Simulation summary

TaNbPd4 in Cmmm, -2% biaxial strain in the (001) plane by HSEsol → density of states within about 0.2 eV of the Fermi level 0.337 states/eV per atom, energy relative to the unstrained cell 20.47 meV/atom, mean in-plane stress, positive in tension -11.10 GPa
Ge3SeTe2 in P3m1 by vdW-DF-C09 → volume 25.9 Å³/atom
BiTaTe4 in C2/m by DFT-LDA → volume 30.1 Å³/atom
Ag2HgSnSTe3 in Cc by N12 → bulk modulus 41 GPa
PuCl3 (plutonium trichloride), freestanding sheet by LDA+U+SOC → ionization energy 6.65 eV
MgPdAu6 in I4/mmm, -1.6% biaxial strain in the (001) plane by PET-OMat-S (machine-learned potential) → energy relative to the unstrained cell 2.681 meV/atom, mean in-plane stress, positive in tension -1.622 GPa
YNi2B2 in Fddd, -1% uniaxial strain along [001] by DFT (r2SCAN) → density of states within about 0.2 eV of the Fermi level 0.482 states/eV per atom, energy relative to the unstrained cell 0.374 meV/atom, uniaxial stress, positive in tension -1.206 GPa
MnNi2Ga in P4/mmm by PBEsol+SOC → density of states within about 0.2 eV of the Fermi level 0.503 states/eV per atom, largest spin moment on one atom 3.303 μB, largest orbital moment on one atom, in size 0.031 μB; vs measured: MnNi2Ga (Fm-3m): ordered moment 2.27 μB (for Mn, 230 K, Mn on Mn site)
Cu3Ag3In2 in R-3m, -1.5% biaxial strain in the (10-10) plane by DFT (r2SCAN) (remark: doubtful: the k-mesh, or the interpolation on it, may be too coarse) → density of states within about 0.2 eV of the Fermi level 0.288 states/eV per atom
ZrFe2In5 in I4/mmm by rMS-RPBEl (remark: doubtful: it includes the strain energy of another functional's geometry) → energy of formation 0.00 eV/atom
LaPtGeSi in Cmcm by DFT (PBEsol) → lowest optical phonon at the zone centre (negative if imaginary) 56.07 cm⁻¹
Cr3Pt4 in I4/mmm by DFT (PBEsol) → energy of formation -0.15 eV/atom